## pristine Ti(0001), ordered monolayer of the thiol C4H10S (R-SH → RS* + ½ H2, R = butyl), molecular coverage 3.85 nm⁻², 2 per periodic cell
rev-vdW-DF2 results
remark: this kind of calculation missed its lab check; r2SCAN+rVV10's magnetism here may be an artefact; without spin, though the layer may be magnetic
height of the monolayer's topmost atom above that of the uncoated surface, excluding hydrogen atoms: 5.4 Å

## (110) surface of ZnF2, ligand transfer F* + SiCl4 → Cl* + SiFCl3, which hands Cl to a top Zn atom (originally bonded to 5 F), 1.65 nm^2 surface supercell
HSE06-D3(BJ)//r2SCAN+rVV10 results
remark: r2SCAN+rVV10 missed its lab check on barriers; a more strongly bound state lies off this path
overall activation energy with desorption included, taken as the largest climb from any state to a later one: 0.65 eV

## polar orthorhombic (Pca21) Hf0.5Zr0.5O2 with Si on 6.25% of the cation sites and uncompensated vacancies on 1.56% of the O sites, stress-free, one quasi-random Hf15Zr15Si2O63 cell, uniform polarization reversal with the polar and spacer layers swapping roles
r2SCAN+rVV10 results
remark: this method missed its lab check; real films switch at far lower fields
intrinsic Ec from the steepest slope of the path (forward): 32.8 MV/cm
homogeneous-switching coercive field from the path's steepest slope, backward: 14.1 MV/cm

## Al- and Mo-codoped o-HfO2 (Pca2₁), Al at 12.5% and Mo at 6.25% of the cation sublattice, zero stress, single Hf26Al4Mo2O64 SQS, single domain, axis 1 ∥ long axis, axis 3 ∥ P (fluorite reference)
r2SCAN+rVV10 results
clamped-ion contribution to the piezoelectric constant e33: 0.49 C/m²
e33 − e33^(0), with e33^(0) the clamped-ion term: -2.42 C/m²
frozen-ion elastic constant C33: 464 GPa

## amorphous In-Zn-O with In:Zn = 1:3, O atom (bonded to 1 In and 3 Zn; to 1 In and 4 Zn without the defect; 2.58 Å from the defect) at an O vacancy (charge 0; the missing O was bonded to 2 In and 1 Zn; nearest metals Zn at 1.2 Å, In at 1.9 Å, In at 2.1 Å, Zn at 3.2 Å and Zn at 3.4 Å)
LAK on r2SCAN geometries results
remark: such values missed their lab check; a learned potential made the glass
electric quadrupole coupling constant C_Q of the O-17 nucleus: -1.77 MHz

## Ti at the Rh(111)/TiN(001) coincidence interface, Γ = 1/1.00 atoms/nm², 16:11 interface supercell, twisted by 4.3°, TiN lattice strained 2.4% and -0.8%
DFT (PBEsol) results
remark: the same calculation in r2SCAN missed its lab check; an idealized interface, with no sites tried inside the TiN
change in Griffith work of interfacial separation per solute atom (Rice-Wang, negative if embrittling), solute on the rhodium fracture surface: -0.17 eV

## β-phase Si3N4(0001) with 6.0 Si-H and 6.0 NH per square nanometre, etch step (*N)2(*NH)SiH + HCl(g) → (*N)2(*NH)SiCl + H2(g) (HCl replacing H), supercell cross-section 1.50 nm²
r2SCAN+rVV10 results
remark: not checked against measurements
adsorption energy E_ads before reaction (negative = exothermic): -0.35 eV
relative energy of the separated products (separated reactants = 0): -0.98 eV
energy of the adsorbed products relative to the separated reactants: -1.04 eV
desorption energy of the gas-phase product: 0.06 eV

## Si(110) covered with hydrogen except at the reacting site, band of the antisymmetric deformation of CH3 bonded to Si (2 modes per cell) at the reacting site before the step SiH2CH3* → SiH* + CH4(g) (at two bonded surface atoms (Si-SiH2CH3 and Si-H)), supercell cross-section 1.3 nm²
r2SCAN+rVV10 results
remark: not checked against measurements
infrared intensity per cell for polarization perpendicular to the surface: 0.8 km/mol

## OH-terminated α-quartz SiO2(0001) with 9.7 geminal OH groups per nm², ordered monolayer of the aminosilane C15H36N2Si (O-H* + R-SiMe2(NMe2) → O-SiMe2R* + HNMe2, R = 11-aminoundecyl), molecular coverage 3.25 nm⁻², 2 per periodic cell
BEEF-vdW on rev-vdW-DF2 geometries results
remark: this kind of calculation missed its lab check; such changes were mostly too negative
work function shift ΔΦ on coating (vacuum-level step, excluding band bending): -0.93 eV

## vanadium nitride in P-6m2, chromium diffusing by the vacancy mechanism, at a V lattice site with a paired V vacancy, rich limits bounded by the pure elements or by spontaneously forming vacancies, no competing compounds included
PBEsol on r2SCAN geometries results
remark: the same calculation in r2SCAN missed its lab check; diffusion in real samples may be far faster
activation energy of diffusion with equilibrium vacancies, V-rich: 7.65 eV
activation energy of diffusion with equilibrium vacancies, N-rich: 4.89 eV

## hydroxylated α-Al2O3(0001) (15.3 bridging OH/nm²), band of the symmetric C-H stretch of CH2 bonded to C and Si (one mode per cell) at the reacting site after the step O-H* + Si(nPr)Cl3 → O-Si(nPr)Cl2* + HCl, supercell cross-section 1.4 nm²
rev-vdW-DF2 results
remark: not checked against measurements; the product may have lower forms
infrared intensity per cell for polarization perpendicular to the surface: 3.2 km/mol

## reaction Ni(CH2CHCH2)(Cp)* → Ni(CH2CHCH)(Cp)* + H* on Ni-terminated δ-Ni2Si(100) (axes b < a < c) precovered with 22.9 Ni per nm², cell cross-section 1.05 nm^2
rev-vdW-DF2 results
remark: this method missed its lab check on clean surfaces' barriers; the barrier may be too high, as the path starts above the reactants' lowest state; the program warned about an electronic state; it binds differently on the clean surface
TS energy shift, covered minus clean surface, gas-referenced: -0.76 eV

## amorphous In-Ga-Zn-O (In:Ga:Zn = 2:1:2), In atom (bonded to 5 O at 2.04 to 2.30 Å), no defects, quench #5
LAK on r2SCAN geometries results
remark: such values missed their lab check, which had only other elements; a learned potential made the glass; the sign means little, as η is near 1
C_Q(¹¹⁵In): -245 MHz

## reaction WH2(C5H5)2 + BCl3 → WHCl(C5H5)2 + BHCl2 in the gas phase
transition-state theory with Eckart tunneling on ωB97M-V//ωB97X-D3(BJ) results
remark: not checked against measurements
log10 of the bimolecular rate constant in cm³/(molecule·s) at 100 °C (high-pressure limit): -22.2
log10 of the bimolecular rate constant in cm³/(molecule·s) at 200 °C (high-pressure limit): -20.8
log10 of the bimolecular rate constant in cm³/(molecule·s) at 300 °C (high-pressure limit): -19.8
log10 of the bimolecular rate constant in cm³/(molecule·s) at 400 °C (high-pressure limit): -19.1

## bare Ta(110), ordered monolayer of the phosphonic acid C6H6F9O3P (R-PO(OH)2 → RPO3H* + ½ H2, R = 1H,1H,2H,2H-perfluorohexyl), 2.61 molecules per nm², 1 per cell
rev-vdW-DF2 results
remark: this kind of calculation missed its lab check; such changes were mostly too negative
work function shift relative to the uncoated surface: -0.92 eV

## dissociation of adsorbed CH3CH2I into adsorbed C2H5 and I on I-precovered Mo(110) (5.3 I atoms per nm²), cell cross-section 1.12 nm^2
rev-vdW-DF2 results
remark: this method missed its lab check on clean surfaces' barriers; any barrier to entering the layer is left out
Ea,app (from the gas-phase reactant): -0.16 eV

## amorphous In-Ga-O with In:Ga = 3:1, O atom (neighbours Ga at 1.87 Å (which has 4 O), Ga at 1.94 Å (3 O), In at 2.21 Å (6 O); 3.27 Å from the defect) at an O vacancy (charge 0; the missing O was bonded to 2 In and 2 Ga; nearest metals Ga at 1.5 Å, Ga at 1.7 Å, In at 2.5 Å, In at 2.7 Å and In at 3.6 Å)
r2SCAN meta-GGA results
remark: such values missed their lab check; a learned potential made the glass
electric quadrupole coupling constant C_Q of the O-17 nucleus: 4.33 MHz
quadrupolar asymmetry parameter ηQ: 0.71

## extra Tl atom in fluorosilicate glass (SiOF) with 7% F, EF halfway between the valence and conduction band edges
DD-PBE0 on r2SCAN geometries results
remark: not checked against measurements; the glass is a bond-switching model
stable charge state q: 1 e

## 4H-silicon carbide, As_Si–F_C center, 4H polytype, charge +1, spin 1/2, on the hexagonal site of Si and the quasi-cubic site of C, about C1 symmetry, nucleus: As with 3 C at 1.96 to 2.00 Å, part of the defect, 3.16 Å from the atom with the most spin
HSE06 hybrid DFT results
eQV_zz/h at the ⁷⁵As nucleus: -173 MHz
electric field gradient asymmetry parameter: 0.10
integrated spin magnetization in the atom's Voronoi volume: 0.067 electrons
atomic s spin population ρs (PAW sphere): 0.032 electrons
atomic p spin population ρp (PAW sphere): 0.018 electrons
d-projected spin magnetization within the atom's PAW sphere: 0.002 electrons

## SiO2 on 4H-SiC(0001) and (000-1), Si dangling bond (backed by three C) with B in place of the Si (charge 0; 1.2 Å into the 4H-SiC from the interface at the Si face (0001) of 4H-SiC; nearest its centre are B at 0.0 Å, C at 1.6 Å and C at 1.6 Å) in a stack
PBEsol on HSE06 geometries results
remark: atoms' shifts narrowly missed their lab check; one small model of the interface
change in C 1s binding energy on introducing the defect (initial-state model, single atom, lower in value of 2 kinds of site 1.6 Å from the defect centre): 0.14 eV
initial-state C 1s core-level shift (CLS) in binding energy due to the defect for a single atom at 1.6 Å from its centre (higher in value of 2 inequivalent sites there): 0.25 eV
defect-induced initial-state C 1s core-level shift for one atom 1.7 Å from the defect center: 0.36 eV
change in Si 2p binding energy on introducing the defect (initial-state model, single atom, lower in value of 2 kinds of site 2.7 Å from the defect centre): 0.06 eV
mean initial-state Si 2p core-electron binding energy shift (ΔCEBE) induced by the defect on 2 atoms lying 2.7 Å from its centre, the higher in value of 2 classes at that radius: 0.14 eV
mean initial-state Si 2p core-level shift (CLS) in binding energy due to the defect for 2 atoms at 3.0 Å from its centre (lower in value of 2 inequivalent sets there): -0.05 eV

## additional H adatom on Rh(211) already carrying 11.2 H atoms/nm², cell cross-section 1.07 nm^2
optB88-vdW//rev-vdW-DF2 results
remark: the same calculation in rev-vdW-DF2 missed its lab check on clean surfaces
E_f [reference species: H2(g)]: -0.40 eV
shift in adsorption energy vs. the clean surface (positive if weaker): 0.12 eV

## elementary step (CH3)3CNH2* ⟶ CH3C(CH2)(CH3)NH2* + H* on a Ru(0001) surface precovered with 2,4-dimethylpentadienyl (C7H11) at 1.3 nm⁻², 1.59 nm² cell, dmpd: 2,4-dimethylpentadienyl
harmonic transition-state theory on r2SCAN+rVV10//rev-vdW-DF2 results
remark: the same calculation in rev-vdW-DF2 missed its lab check on clean surfaces' barriers; may be too fast, as any rise to the separated fragments isn't counted
log10 k_fwd (s⁻¹) at 200 °C: 7.2
log10 k_fwd (s⁻¹) at 300 °C: 8.1
log10 k_fwd (s⁻¹) at 400 °C: 8.7

## osmium in P63/mmc, tellurium on an osmium site at an I2-type (0001) stacking fault
r2SCAN meta-GGA results
remark: this method missed its lab check; the reference site may not be converged
change in fault energy per 1% of sites, estimated for a dilute random solid solution: -61.0 mJ/m²

## amorphous In-Ga-O with In:Ga = 1:5, O atom (of a hydroxyl; neighbours Ga at 1.87 Å (which has 4 O), Ga at 2.06 Å (5 O); H at 0.972 Å; 0.97 Å from the defect) at interstitial H (charge +1; as a hydroxyl; nearest metals Ga at 2.4 Å, Ga at 2.5 Å, Ga at 2.6 Å, Ga at 2.8 Å and Ga at 3.1 Å), broadening of 1 eV, energy axis shifted so the ZnO peak matches experiment
LAK with a full core hole on r2SCAN geometries results
remark: such values missed their lab check; a learned potential made the glass; includes a lasting rearrangement of the glass
O K-edge absorption onset at a cross section of 0.25 Mb: 534.18 eV
absorption-weighted mean photon energy ⟨E⟩ at the O K edge from 528 to 548 eV: 539.58 eV
oxygen K-edge absorption peak energy (1st of 2 peaks): 537.0 eV
absorption peak position E_peak at the O K edge (peak 2 of 2): 547.1 eV

## bare Ni(110) surface, recoil ejection of Ni from the surface, topmost Ni atom kicked along the outward surface normal, bonded by 7 Ni-Ni bonds, 0.68 nm² supercell, T = 0 K
r2SCAN meta-GGA results
mean d_Ni-Ni to the surface prior to the kick: 2.41 Å
atoms-in-molecules (AIM) charge on the kicked Ni before the impulse: 0.03 e
average QTAIM charge of the Ni atoms directly bonded to it before the impulse: -0.01 e

## GaP in F-43m, recoiling Ga atom, bonded to 4 P, 144-atom cell at 0 K, kicked along [-1 0.15 0.55], 46° from pointing at a bonded neighbour, on a line that passes 1.1 Å from the P atom 4.4 Å ahead, one trajectory after a recoil of 27.1 eV
HSE06 on r2SCAN geometries results
remark: not checked against measurements
max. PE over trajectory frames (perfect lattice taken as zero): 19.44 eV

## niobium nitride in Fm-3m, tensile loading in the [210] direction, uniaxial stress state
r2SCAN meta-GGA results
remark: in r2SCAN the structure is unstable, or nearly so, even before it's strained
Young's modulus E in the linear elastic regime: 292 GPa

## amorphous phase of Nb2O5, one triplet O2 molecule, at one cell's bottleneck, in a ring of 8 Nb and 8 O atoms, centred 1.94 Å from the nearest atom of the undisturbed glass, closest contact O to O 2.37 Å
rev-vdW-DF2 on r2SCAN+rVV10 geometries results
remark: not checked against measurements; a learned potential made the glass; bonds of the glass change; the search can miss sites where the gas takes an electron or reacts; a lower path may be missing
permeation barrier (highest point on the lowest-barrier path through the glass, relative to the free gas): 1.99 eV

## amorphous In-Ga-Zn-O (In:Ga:Zn = 3:2:1), In atom (with a share of the trapped electrons; neighbours O at 2.10, 2.16, 2.25 and 2.35 Å; nearest metal In at 2.94 Å; 1.9 Å from the defect) at an O vacancy with one H 2.4 Å away (charge -1; as H on metal; the missing O was bonded to 1 In, 1 Ga and 2 Zn; the metals nearest to the vacant site are In at 1.7 Å, In at 1.9 Å, Ga at 2.5 Å, In at 2.5 Å and In at 3.4 Å)
HSE06 on r2SCAN geometries results
remark: such values missed their lab check, which had only other elements; a learned potential made the glass; it may ionize in a larger cell; metals trap two of the electrons, and in HSE06 such forms are almost never as stable as charge +1; the sign means little, as η is near 1
C_Q(¹¹⁵In): -235 MHz
quadrupolar asymmetry parameter ηQ: 0.86

## the aqueous cleavage of the Si-O bond of Si(CH=CH2)(CH3)2-OSiH3 (a cluster model of a silylated oxide or low-k film) by HF2⁻, 3 further explicit waters, etchant at 1 mol/L, associative path
ωB97M-V/SMD//B3LYP-D4 results
remark: this method missed its lab check
gas-phase ΔEel part of the activation Gibbs energy at 25 °C: -21.5 kJ/mol
solvation part of ΔG_act (continuum model, T = 25 °C): 37.5 kJ/mol
zero-point correction to the Gibbs free energy barrier at 25 °C: 5.9 kJ/mol
thermal enthalpy contribution to ΔG‡ at 25 °C: 0.4 kJ/mol
−TΔ‡S (25 °C): 53.1 kJ/mol

## [Cr(C2H8NO)(OH)(H2O)4]3+ in water, octahedral, quartet, ligand bound by 1 alcohol OH, protonated at amine N and coordinated alcohol O; ligand, in any protonation state: ethanolamine
B3LYP-D4/C-PCM with no outer waters results
O-H bond distance (most positive H): 0.974 Å
zero-point energy: 601.4 kJ/mol
chromium coordination number (CN): 6

## α-germanium, Ga_Ge–Li_i center, at the measured lattice, charge 0, C3v symmetry, atom: the defect's Li, with 1 Ga and 9 Ge as neighbours
r2SCAN meta-GGA results
Einstein wavenumber ν̃_E in the stiffest direction with the remaining atoms held fixed: 360 cm^-1
Einstein-oscillator wavenumber ν̃_E for one atom vibrating along its second-stiffest axis in an otherwise rigid lattice: 346 cm^-1
Einstein wavenumber along the softest principal axis (all other atoms fixed): 342 cm^-1